DFT results

Task: estimate the r2SCAN result for chalcopyrite Ga0.5Al0.5P.
Answer: maximum longitudinal piezoelectric stress coefficient 0.08 C m⁻², highest longitudinal piezoelectric charge constant d 0.5 pC/N, largest shear piezoelectric modulus d 0.9 pC/N, hydrostatic d coefficient magnitude 0.0 pC/N, maximum longitudinal g coefficient 5.9 mV m/N and largest squared thickness coupling factor 0.0 %

Q: What does r²SCAN and PBEsol+U give for FeGa2Se4 (P-42m)?
A: The maximum longitudinal piezoelectric stress coefficient is 0.03 C m⁻², the highest longitudinal piezoelectric charge constant d is 0.3 pC/N, the largest shear piezoelectric modulus d is 2.5 pC/N, the hydrostatic d coefficient magnitude is 0.0 pC/N, the maximum longitudinal g coefficient is 2.9 mV m/N and the largest squared thickness coupling factor is 0.0 %.

Q: What does r2SCAN give for stannite CuZn2InS4 (I-42m)?
A: The maximum longitudinal piezoelectric stress coefficient is 0.21 C m⁻², the highest longitudinal piezoelectric charge constant d is 2.3 pC/N, the largest shear piezoelectric modulus d is 5.3 pC/N, the hydrostatic d coefficient magnitude is 0.0 pC/N, the maximum longitudinal g coefficient is 27.2 mV m/N and the largest squared thickness coupling factor is 0.4 %.

Task: estimate the r2SCAN result for AgHg2GaS4 (I-42m).
Answer: maximum longitudinal piezoelectric stress coefficient 0.69 C m⁻², highest longitudinal piezoelectric charge constant d 14.6 pC/N, largest shear piezoelectric modulus d 31.9 pC/N, hydrostatic d coefficient magnitude 0.0 pC/N, maximum longitudinal g coefficient 85.5 mV m/N and largest squared thickness coupling factor 3.1 %

Task: estimate the r²SCAN+rVV10 and r²SCAN result for ZnInAsSe (R3m).
Answer: maximum longitudinal piezoelectric stress coefficient 0.07 C m⁻², highest longitudinal piezoelectric charge constant d 0.8 pC/N, largest shear piezoelectric modulus d 1.5 pC/N, hydrostatic d coefficient magnitude 0.7 pC/N, maximum longitudinal g coefficient 7.3 mV m/N and largest squared thickness coupling factor 0.0 %

Task: estimate the r²SCAN and HSE06 result for Ag(O2)F (C222_1).
Answer: maximum longitudinal piezoelectric stress coefficient 0.41 C m⁻², hydrostatic d coefficient magnitude 0.0 pC/N and largest squared thickness coupling factor 7.0 %

Q: What does r²SCAN+rVV10 and r²SCAN give for In3AsP2 (Cc)?
A: The maximum longitudinal piezoelectric stress coefficient is 0.00 C m⁻², the highest longitudinal piezoelectric charge constant d is 0.1 pC/N, the largest shear piezoelectric modulus d is 0.2 pC/N, the hydrostatic d coefficient magnitude is 0.0 pC/N, the maximum longitudinal g coefficient is 0.4 mV m/N and the largest squared thickness coupling factor is 0.0 %.

Task: estimate the r2SCAN result for KNaSnF6 (Pna2_1).
Answer: maximum longitudinal piezoelectric stress coefficient 0.13 C m⁻², highest longitudinal piezoelectric charge constant d 5.2 pC/N, largest shear piezoelectric modulus d 10.2 pC/N, hydrostatic d coefficient magnitude 3.9 pC/N, maximum longitudinal g coefficient 114 mV m/N and largest squared thickness coupling factor 0.9 %

Q: What does r2SCAN give for beta-NaLiSO4 (P31c)?
A: The maximum longitudinal piezoelectric stress coefficient is 0.11 C m⁻², the highest longitudinal piezoelectric charge constant d is 2.1 pC/N, the largest shear piezoelectric modulus d is 4.3 pC/N, the hydrostatic d coefficient magnitude is 1.1 pC/N, the maximum longitudinal g coefficient is 40.3 mV m/N and the largest squared thickness coupling factor is 0.2 %.

Task: estimate the r2SCAN result for BeAl2SiN4 (I-42m).
Answer: maximum longitudinal piezoelectric stress coefficient 0.23 C m⁻², highest longitudinal piezoelectric charge constant d 0.6 pC/N, largest shear piezoelectric modulus d 1.0 pC/N, hydrostatic d coefficient magnitude 0.0 pC/N, maximum longitudinal g coefficient 7.2 mV m/N and largest squared thickness coupling factor 0.1 %

Task: estimate the r²SCAN+rVV10 and r²SCAN result for Mg4Te3S (Pmn21).
Answer: maximum longitudinal piezoelectric stress coefficient 0.36 C m⁻², highest longitudinal piezoelectric charge constant d 9.1 pC/N, largest shear piezoelectric modulus d 12.9 pC/N, hydrostatic d coefficient magnitude 0.4 pC/N, maximum longitudinal g coefficient 127 mV m/N and largest squared thickness coupling factor 2.8 %

Q: What does r2SCAN give for Ag3TiF7 (R3m)?
A: The maximum longitudinal piezoelectric stress coefficient is 0.26 C m⁻², the highest longitudinal piezoelectric charge constant d is 7.3 pC/N, the largest shear piezoelectric modulus d is 14.3 pC/N, the hydrostatic d coefficient magnitude is 0.7 pC/N, the maximum longitudinal g coefficient is 79.8 mV m/N and the largest squared thickness coupling factor is 0.8 %.

Q: What does r²SCAN+U and HSE06 give for Na5MnO4 (Pmn21)?
A: The maximum longitudinal piezoelectric stress coefficient is 0.34 C m⁻², the highest longitudinal piezoelectric charge constant d is 5.8 pC/N, the largest shear piezoelectric modulus d is 14.4 pC/N, the hydrostatic d coefficient magnitude is 3.1 pC/N, the maximum longitudinal g coefficient is 82.9 mV m/N and the largest squared thickness coupling factor is 1.7 %.

Q: What does r²SCAN+rVV10 and r²SCAN give for Li3VO4·8H2O (P1)?
A: The maximum longitudinal piezoelectric stress coefficient is 0.26 C m⁻², the highest longitudinal piezoelectric charge constant d is 6.4 pC/N, the largest shear piezoelectric modulus d is 9.2 pC/N, the hydrostatic d coefficient magnitude is 3.5 pC/N, the maximum longitudinal g coefficient is 138 mV m/N and the largest squared thickness coupling factor is 2.4 %.

Task: estimate the r2SCAN result for TeSe3O9 (Cc).
Answer: maximum longitudinal piezoelectric stress coefficient 1.27 C m⁻², highest longitudinal piezoelectric charge constant d 30.7 pC/N, largest shear piezoelectric modulus d 43.5 pC/N, hydrostatic d coefficient magnitude 31.1 pC/N, maximum longitudinal g coefficient 261 mV m/N and largest squared thickness coupling factor 27.3 %

Q: What does r²SCAN+U and HSE06 give for NbV2O6 (P1)?
A: The maximum longitudinal piezoelectric stress coefficient is 2.92 C m⁻², the highest longitudinal piezoelectric charge constant d is 11.3 pC/N, the largest shear piezoelectric modulus d is 14.4 pC/N, the hydrostatic d coefficient magnitude is 9.5 pC/N, the maximum longitudinal g coefficient is 63.2 mV m/N and the largest squared thickness coupling factor is 16.6 %.